DFT results

Sr4AgAu3Bi4 (Cm)
functional: DFT-HSE06
remark: doubtful: it includes the strain energy of another functional's geometry
enthalpy of formation: -0.79 eV per atom

SrY2Se4 (Fd-3m)
functional: PET-OMAD-S (machine-learned potential)
average volume per atom: 31.3 Å3/atom

monoclinic Al1 Ga1 In2 S1 Se1 Te2 (Cm, monoclinic)
functional: PET-OMat-S+D3(BJ) (machine-learned potential)
Hill shear modulus: 11.27 GPa
modulus of elasticity (Hill average): 29.36 GPa
Γ-point frequency of the computational cell's topmost phonon branch: 365.0 cm-1
formation energy referenced to the Cm phases of In3GaTe2SeS and Al3GaTe2SeS: 1.482 meV/atom
Poisson's ratio (Voigt–Reuss–Hill average): 0.303

orthorhombic Br1 Cs1 F2 (Pnnm, orthorhombic)
functional: r2SCAN+D4
theoretical min. direct gap: 4.028 eV